KNb3O8 [Cmcm], W on Nb's site, site 8f at 0 0.37 0.06, in the growth that favours it most; r2SCAN with HSE06 band edges (remark: further charges may be stable); formation energy ΔE$_f$ with the Fermi level at the center of the bandgap: -1.36 eV
o-HfO$_2$ [Pca2$_1$], silver replacing hafnium ($\mathrm{Ag_{Hf}}$), at the chemical potential limit most favorable to the defect; r2SCAN with HSE06 band edges; formation energy ΔE$_f$ with the Fermi level at the center of the bandgap: 1.18 eV
AgCd$_2$InS$_4$ [I$\bar{4}$2m], manganese replacing indium ($\mathrm{Mn_{In}}$), at the chemical potential limit most favorable to the defect; r2SCAN+rVV10 with HSE06 band edges; formation energy ΔE$_f$ with the Fermi level at the center of the bandgap: 0.66 eV
monoclinic AlNbO$_4$, niobium self-interstitial ($\mathrm{Nb_{i}}$), at the chemical potential limit most favorable to the defect; r2SCAN with HSE06 band edges; formation energy ΔE$_f$ with the Fermi level at the center of the bandgap: 1.20 eV
Ba$_2$BiTaO$_6$ [C2/m], lead replacing bismuth ($\mathrm{Pb_{Bi}}$), at the chemical potential limit most favorable to the defect; r2SCAN with HSE06 band edges (remark: The perfect crystal gains by a distortion that a defect or a carrier set off in another calculation, so it is probably unstable at 0 K, and these numbers are for the undistorted form); formation energy ΔE$_f$ with the Fermi level at the center of the bandgap: -0.59 eV
KBePO$_4$ [Pna2$_1$], gallium replacing beryllium ($\mathrm{Ga_{Be}}$), at the chemical potential limit most favorable to the defect; r2SCAN with HSE06 band edges; formation energy ΔE$_f$ with the Fermi level at the center of the bandgap: 0.46 eV
Na4GeO4 [P-1], Sb on Ge's site, in the growth that favours it most; r2SCAN with HSE06 band edges; formation energy ΔE$_f$ with the Fermi level at the center of the bandgap: 0.22 eV
t-LaNbO$_4$, lanthanum on the niobium site ($\mathrm{La_{Nb}}$), at the chemical potential limit most favorable to the defect; r2SCAN with HSE06 band edges (remark: further charges may be stable); formation energy ΔE$_f$ with the Fermi level at the center of the bandgap: 0.22 eV
hexagonal InGaO$_3$, chlorine replacing oxygen ($\mathrm{Cl_{O}}$), 4f position, fractional coordinates 1/3, 2/3, 0.09, growth conditions that best promote this defect; r2SCAN with HSE06 band edges (remark: further charges may be stable); formation energy ΔE$_f$ with the Fermi level at the center of the bandgap: 0.67 eV
ZrGe$_2$O$_6$ [C2/c], aluminum replacing zirconium ($\mathrm{Al_{Zr}}$), at the chemical potential limit most favorable to the defect; r2SCAN with HSE06 band edges; formation energy ΔE$_f$ with the Fermi level at the center of the bandgap: 0.90 eV
kieserite (MgSO$_4$·H$_2$O), hydrogen vacancy defect ($\mathrm{Vac_{H}}$), at the chemical potential limit most favorable to the defect; r2SCAN with HSE06 band edges; formation energy ΔE$_f$ with the Fermi level at the center of the bandgap: 0.09 eV
R-Nb$_2$O$_5$ [C2/m], promethium replacing niobium ($\mathrm{Pm_{Nb}}$), at the chemical potential limit most favorable to the defect; r2SCAN with HSE06 band edges (remark: further charges may be stable); formation energy ΔE$_f$ with the Fermi level at the center of the bandgap: 3.97 eV